Simulation summary

Formula; Symmetry; Case; Method; Result; experiment
Mo4ZnSiC2; P-6m2; -; PBEsol; "min. optical phonon freq. at Γ (imag. as negative) 86.71 cm^-1; e-ph resistivity at 300 K (I ∥ ab) 28.53 uOhm cm; e-ph resistivity at 300 K (I ∥ c) 203.2 uOhm cm; electron-phonon coupling strength λ 0.800; mean free path of electrons at 300 K 3.189 nm"; -
SrCa2O3; No. 164; at 6 GPa; r2SCAN; "min. optical phonon freq. at Γ (imag. as negative) 133.1 cm^-1; average lattice thermal conductivity at 300 K 14.99 W/mK; κ_lat ⊥ c at 300 K 16.28 W/mK; c-axis κ_lat at 300 K 12.42 W/mK; mean κ_lat of the monoisotopic crystal at T = 300 K 15.25 W/mK"; -
Li2TlPO4; No. 121; -; PET-MAD-S 1.6 (machine-learned potential); min. optical phonon freq. at Γ (imag. as negative) 48.39 cm^-1; -
Ca3SrNb2O9; No. 164; -; HSE06; min. optical phonon freq. at Γ (imag. as negative) -230.9 cm^-1; -
Na2MgSiSe4; No. 121; on the lattice of Na2CdSiSe4; PBEsol+D4; "min. optical phonon freq. at Γ (imag. as negative) 78.60 cm^-1; one-third of the trace of the high-frequency dielectric tensor 5.895; long-wavelength index of refraction (isotropic average) 2.428; ne − no 0.156"; -
Mg3Zn3S2Te4; No. 156; -; MACE-MPA-0 (machine-learned potential); min. optical phonon freq. at Γ (imag. as negative) 24.65 cm^-1; -
ordered Ba0.5Ca0.5F2; No. 63; -; PET-MAD-S 1.6 (machine-learned potential); min. optical phonon freq. at Γ (imag. as negative) -63.97 cm^-1; -
FrYSe2; R-3m; -; HISS; min. optical phonon freq. at Γ (imag. as negative) 48.41 cm^-1; -
TiSn; P63/mmc; -; PET-OMat-S (machine-learned potential); min. optical phonon freq. at Γ (imag. as negative) 121.1 cm^-1; -
NiAs-type BaO; -; -; PBEsol; "min. optical phonon freq. at Γ (imag. as negative) 81.78 cm^-1; one-third of the trace of the high-frequency dielectric tensor 4.663; long-wavelength index of refraction (isotropic average) 2.159; ne − no 0.060"; BaO (Fm-3m): electronic permittivity = 3.9 (from n squared), refractive index = 1.98 (at 589.3 nm, 293 K)
NbCuNi6; No. 65; -; PET-OMAD-S (machine-learned potential); min. optical phonon freq. at Γ (imag. as negative) 109.6 cm^-1; -
SrCuH3; No. 36; at 5 GPa; PBEsol; min. optical phonon freq. at Γ (imag. as negative) 111.6 cm^-1; -